Calculated properties

4H-SiC(000-1) with an adlayer of H, neutral S atom on C's site, simulation box cross-sectional area: 0.98 nm2 by r2SCAN+rVV10 (remark: this method missed its lab check; includes a rearrangement of the surface) -> segregation energy from the fifth atomic layer to the third atomic layer (negative if favourable) -0.25 eV